Computed values

## diamond cubic Si (Fd-3m), Au on Si's site next to C on Si's site, net spin 1 μB at charge 0 and 2 μB at charge -1
HISS results
remark: the spin is unsure; from an extrapolated curve; such barriers missed their lab check, and real ones can be far lower
classical h⁺ capture barrier (CCD curve crossing, q$_{initial}$ = -1): 0.79 eV

## reaction of adsorbed Ti(CH₃CH(CH₂)CH₃)I3 with adsorbed H to give adsorbed TiI₃ and CH₃CH(CH₃)CH₃ on Al-terminated Al₃Ti(110)
harmonic transition-state theory on rev-vdW-DF2 results
remark: this method missed its lab check on barriers; the path may rise further; only an estimate, as no saddle converged
log₁₀(k$_1$/s⁻¹), forward step, per site with θ = 1 for each adsorbed reactant, T = 200 °C: 5.5
log₁₀(k$_1$/s⁻¹), forward step, per site with θ = 1 for each adsorbed reactant, T = 300 °C: 6.9
log₁₀(k$_1$/s⁻¹), forward step, per site with θ = 1 for each adsorbed reactant, T = 400 °C: 7.9
log10 of the reverse rate constant in s⁻¹ at 300 °C, per site at unit coverages: 0.2

## pseudomorphic Au film on the bare W-terminated WC(0001) surface
r2SCAN+rVV10 results
biaxial misfit strain relative to the film's own fcc (111) plane (tensile positive): 0.3 %

## MoO$_2$Br* dissociation to MoO$_2$* and Br* on the Mo/N termination of β-Mo$_2$N(001)
RPBE//rev-vdW-DF2 results
remark: the barrier may be too low, as DFT didn't follow the whole path
reaction barrier measured from the adsorbed reactant: 0.66 eV

## hexagonal Ti (P6$_3$/mmc), $\mathrm{C_{i}}$ migration
r2SCAN+rVV10 on rescaled r2SCAN geometries results
remark: the same calculation in r2SCAN missed its lab check on diffusivities
migration barrier for 3D diffusion without ZPE correction: 2.14 eV
3D diffusion barrier with r2SCAN zero-point correction: 2.10 eV

## an O vacancy near the interface of amorphous Al2O3 on amorphous SiO2, 0.6 Å into the amorphous Al2O3 from interface 1, total charge 0, reaction: the O vacancy + H2 → 2 H on its cations
DFT-HSE06 results
remark: one path at one site in one model; not checked against measurements
initial-state energy relative to the isolated neutral site and gas-phase H$_2$: 0.76 eV
apparent reaction barrier measured from the isolated neutral site and gaseous H$_2$: 1.47 eV
E$_{FS}$ relative to neutral site + H$_2$(g): -0.38 eV

## hexagonal Al$_5$W (P6$_3$22), W excess of 0.2 at.%
r2SCAN + dilute-defect thermodynamics results
remark: this method missed its lab check on diffusion in compounds; a lower path may exist
effective activation energy for diffusion along c via the W antisite-vacancy pair at 300 °C (formation + migration): 3.24 eV

## wurtzite Al$_{0.75}$Sc$_{0.25}$N alloyed with Hf at 8.33% of the metal sites and C at 8.33% of the non-metal sites, relaxed lattice parameters and positions (zero stress), one Al$_{32}$Sc$_{12}$Hf$_4$C$_4$N$_{44}$ SQS, no configurational averaging
DFT-HSE06 results
piezoelectrically stiffened longitudinal sound velocity along the c axis: 8.14 km s⁻¹

## monolayer MoS2, after replacing 8.6 S per nm² by F, 1.40 nm² cell
r2SCAN+rVV10 results
remark: a rebuilt layer, which a real surface needn't reach
vacuum potential energy step change from the unmodified surface, relative to the deep-slab potential: -0.27 eV

## Se on Mo's site in free-standing monolayer 2H-MoSe2
dielectric-dependent range-separated hybrid r2SCAN results
stable charge state at midgap Fermi level: 0.00 e
q$_{max}$ (stable charge states): 1 e
most negative stable charge state: -1 e

## dissociation of adsorbed MoF$_6$ into adsorbed MoF$_5$ and F on CH$_3$-precovered Mo(110) (5.3 CH$_3$ per nm²), lateral cell area: 1.12 nm²
rev-vdW-DF2 results
remark: this method missed its lab check on clean surfaces' barriers; the barrier may be too high, as the path starts above the reactants' lowest state; it binds differently on the clean surface; the clean surface's value is doubtful
coverage-induced shift of the transition-state energy from its clean-surface value, both relative to the gas phase: -0.20 eV

## polar o-ZrO$_2$ co-doped on the cation sublattice with Al (6.25%) and W (3.12%), fully relaxed (zero stress), one Zr$_{29}$Al$_2$WO$_{64}$ SQS realization, single ferroelectric domain, Voigt axes 1 ∥ long lattice vector and 3 ∥ P counted from fluorite
DFT-HSE06 results
remark: not checked against measurements; uncertain, as one strain is very soft
piezo coefficient d33: -3.3 pm/V
piezo coefficient d31: -10.7 pm/V
piezo coefficient d32: -2.1 pm/V
piezo coefficient d15: -14.5 pm/V
piezo coefficient d24: 9.9 pm/V

## step Rh(CH$_2$CHCHCH$_2$)* + O* ⟶ CH$_2$CHCHCH$_2$O* + Rh* on the Rh(111) slab
rev-vdW-DF2 results
remark: this method puts whole depositions too far uphill
reaction energy for separately adsorbed reactants and products: 0.72 eV

## non-crystalline Ga-Zn oxide of metal composition Ga:Zn = 2:1, Ga atom (neighbours O at 1.84, 1.85 and 1.88 Å; nearest metal Ga at 2.88 Å; 1.62 Å from the defect) with the most spin in its sphere at an O vacancy (charge +1; the missing O was bonded to 2 Ga and 1 Zn; nearest metals Ga at 1.6 Å, Zn at 2.0 Å, Ga at 2.5 Å, Zn at 2.9 Å and Ga at 3.1 Å)
DFT-r2SCAN results
remark: not checked against measurements; a learned potential made the glass; this method's Ga and In couplings were 30 to 70% too small in two measured radicals; the isotropic part lacks core polarization; this form is never the stable one in HSE06
isotropic average Tr(A)/3 of the ⁶⁹Ga hyperfine tensor: 2485 MHz
⁶⁹Ga hyperfine tensor eigenvalue closest to zero: 2405 MHz
⁶⁹Ga hyperfine principal value (intermediate in magnitude): 2407 MHz
largest-magnitude principal value of the ⁶⁹Ga hyperfine tensor: 2643 MHz

## pristine W(110), surface W atom (bonded to H and 10 W, and to 2 B of the adsorbate; 0.1 Å above the adsorbate-free surface's top heavy atom) beside reacted B2H6 (split into BH3 (on W), BH2 (on W) and H (on W)), coverage = 0.88/nm2
RPBE ΔSCF on r2SCAN+rVV10 geometries results
remark: its lab check passed, but had no case like this; other products may be lower
binding energy of the W 4f7/2 photoemission line (zero at the Fermi level, calibrated using one measured line): 31.37 eV
binding energy offset of the tungsten 4f7/2 photoemission peak from the substrate's own peak: -0.02 eV

## polar orthorhombic (Pca21) ZrO$_2$ with Al on 6.25% of the cation sites and compensating vacancies on 1.56% of the O sites, (111)-oriented film at -1% epitaxial strain, biaxial, one Zr$_{30}$Al$_2$O$_{63}$ special quasirandom structure, uniform switching in which polar layers become spacers and vice versa
HSE06 on r2SCAN+rVV10 geometries results
remark: the polar phase is strongly distorted
calculated E$_{gap}$ (at the transition state): 5.13 eV

## gas-phase dissociative electron attachment e⁻ + WCl5(NHMe) → WCl5⁻ + NHMe
ωB97M-V//ωB97X-D3(BJ) results
remark: not checked against measurements; far from the other functionals
minimum energy thermochemically required for the reaction at 0 K: -1.54 eV

## transition state of the gas-phase reaction Mo(CO)5 + HOSiH2OSiH2OH → MoH(OSiH2OSiH2OH)(CO)5, singlet path; second reactant: a molecular model of a pair of neighbouring silanols; surface modeled: silica
ωB97X-D3(BJ) results
magnitude of the imaginary vibrational frequency: 1201 1/cm
r_C–H (extra reactant–reactant bond): 1.63 angstrom
MBO(C–H) for the additional bond between reactants 1 and 2: 0.21
q$_{Hirshfeld}$ (first reactant fragment): 0.25 e

## 3C-CSi, substitutional Nb impurity at the C site, q = +3, Nb relaxed into a vacancy–Nb_i-like complex, phonon–electron scattering omitted, n$_{def}$ = 1 × 10^20 cm^-3
HSE06 (partly with r2SCAN force constants) + T-matrix and Boltzmann transport results
remark: the same calculation in r2SCAN missed its lab check on dopants that give free carriers; may not be converged in the phonon mesh
lattice thermal conductivity κ$_L$ at 300 K in the mass-only approximation for defect scattering: 219 W/m·K

## an isolated pair of neutral Ag and Tl atoms, lowest electronic state found, relative to the separate atoms
scalar-relativistic r2SCAN results
remark: not checked against measurements
potential energy of interaction with the atoms 0.9 Å apart: 501.2 eV
potential energy of interaction with the atoms 1 Å apart: 320.6 eV
potential energy of interaction with the atoms 1.1 Å apart: 207.7 eV

## CaF2(111), reaction Ca* + F* + SiBr4(g) → CaBr* + SiFBr3(g) at a top Ca atom (originally bonded to 7 F), 1.52 nm² cell
HSE06-D3(BJ)//r2SCAN+rVV10 results
remark: not checked against measurements
reaction energy ΔE for taking up the ligand: -0.85 eV

## dissociation of adsorbed Ru(C₂H₅)Cl₃ into adsorbed RuCl₃ and C₂H₅ on the Al-terminated RuAl(100) surface
harmonic transition-state theory on RPBE//rev-vdW-DF2 results
remark: a bond is so stretched that an adsorbate may be little more than its pieces
log10 of the reverse rate constant in s⁻¹ at 300 °C, per site at unit coverages: 1.7

## HfSb2 (P4/nmm), r2SCAN structure
DFT-r2SCAN results
average carrier speed at the Fermi level: 7.35 ×10⁵ m/s

## hexagonal Ru (P6$_3$/mmc), $\mathrm{O_{i}}$ migration, rate-limiting transition state for 3D diffusion, O adjacent to 3 Ru
DFT-r2SCAN results
ħω of O (softer of two modes perpendicular to the path, fixed host): 84 meV
vibrational quantum of O for the higher of two modes orthogonal to the reaction coordinate (rigid host): 85 meV

## reaction Ni(Me-amd)2* → Ni(CH3NC(CH3)NCH2)(Me-amd)* + H* on Ni-terminated δ-Ni2Si(100) (axes b < a < c), Me-amd: N,N'-dimethylacetamidinate
harmonic transition-state theory on RPBE//rev-vdW-DF2 results
log10 of the rate constant of the forward reaction in s⁻¹ at 200 °C: 3.6
log10 of the rate constant of the forward reaction in s⁻¹ at 300 °C: 5.2
log10 of the rate constant of the forward reaction in s⁻¹ at 400 °C: 6.4
log10 of the reverse rate constant in s⁻¹ at 300 °C, per site at unit coverages: 5.8
log10 of the reactive sticking coefficient at 300 °C: -0.4

## cubic Al (Fm$\bar{3}$m), freestanding 0.42 nm (110) film, thickness of 3 atomic planes
RPBE on rescaled r2SCAN geometries results
remark: this method missed its lab check on elements' work functions
work function: 4.18 eV

## Al at the coincidence interface of Cu(111) with Ti-terminated TiN(111), one solute atom per 0.66 nm², matched at 4:3 surface cells, rotated by 30°, TiN strained by -2.4% and -2.4%
RPBE results
remark: the same calculation in r2SCAN missed its lab check; an idealized interface, with no sites tried inside the TiN; the conductor would break within itself first
Δ(2γ_int) per solute atom in the Rice-Wang model, solute on the Cu fracture surface (negative = embrittling): 0.13 eV

## wurtzite GaN with Ca on 16.7% of the cation sites and Ti on 16.7% of the cation sites, stress-free, one quasi-random Ga32Ca8Ti8N48 cell, uniform polarization reversal through the layered hexagonal structure
DFT-r2SCAN results
remark: not checked against measurements
switching barrier E$_b$: 281.5 meV per formula unit
energy of the switched state relative to the initial state, with the dopant sites unchanged: 1.0 meV per formula unit
½ΔP on switching, c-axis component: 120.2 μC cm⁻²

## bare (100) face of TiN, reaction [CH3O]* + Ru(PhEt)(Et-chd) → [CH3O]Ru(PhEt)* + Et-chd (Ru(PhEt)(Et-chd) = (1-ethyl-1,4-cyclohexadiene)(ethylbenzene)ruthenium) at a full inhibitor layer of trimethoxy(propyl)silane (bound by Si(nPr)(OMe)3 → SiC5H13O2* + CH3O*; 1.7 per nm²), slab cell with a surface area of 1.78 nm²
r2SCAN+rVV10 results
remark: not checked against measurements; a spectator ligand has slipped on or left its metal; the separated products may be too high
ΔE$_{rxn}$ (separated reactants → separated products): 0.66 eV

## reaction MgBr(OH)(g) → MgBr(g) + OH(g)
PBE0-D3(BJ)//ωB97X-D3(BJ) results
remark: not checked against measurements
bond strength (BDE, 0 K): 4.35 eV

## wurtzite Al$_{0.67}$Sc$_{0.33}$N doped with 16.7% Ga on the cation sites, (0001) film, ε$_{xx}$ = ε$_{yy}$ = +2%, single SQS cell (Al$_{24}$Sc$_{16}$Ga$_8$N$_{48}$)
DFT-r2SCAN results
remark: not checked against measurements
a-axis length: 3.338 angstrom
lattice constant c: 4.941 angstrom

## α-phase AlF$_3$(11$\bar{2}$0), reaction Al* + NH3(g) → Al(NH3)* at a top Al atom (originally bonded to 5 F), A = 1.39 nm² per surface cell
r2SCAN+rVV10 results
remark: not checked against measurements
reaction energy ΔE for taking up the ligand: -2.22 eV